{"compound": "Co2TaAl", "space_group": "P4/mmm", "method": "mBEEF", "ΔE_f [eV/atom]": -0.4}